Computed values

compound	system	theory	remark	interfacial O–Ru contact density (O in the film, Ru in the electrode) [per nm²]	d_min(O_film–Ru_electrode) [Å]	⟨d⟩ of O(film)–Ru(electrode) contacts [Å]	interfacial Hf–O contact density (Hf in the film, O in the electrode) [per nm²]	d_min(Hf_film–O_electrode) [Å]	⟨d⟩ of Hf(film)–O(electrode) contacts [Å]
short-circuited RuO2(100)/Hf0.5Zr0.5O2(001)/RuO2(100) capacitor with a polar Pca2_1 film and O-terminated electrodes	8 cation planes thick, ordered alloy, rutile RuO2 strained to fit the film, abrupt single-domain model, polarization counted from cubic fluorite, with 1/2 H added for each outermost cation at its top interface, polarized toward the top interface, at the interface that the polarization points away from	r²SCAN+rVV10	not checked against measurements; an electrode reconstructed; the film reconstructed here	7.6	1.82	1.92	6.3	2.12	2.35
shorted capacitor of tetragonal (P42/nmc) HfO2 (100) between O-ended RuO2(100) electrodes	8 cation planes thick, clamped to the polar phase's lattice, pseudocubic indices, fourfold axis in the plane along the polar phase's long axis, rutile RuO2 strained to fit the film, abrupt single-domain model, at the narrower of its two interfaces	r²SCAN+rVV10	not checked against measurements; the film's middle turned polar; an electrode reconstructed; the film reconstructed here	8.9	1.89	2.02	10.2	2.03	2.20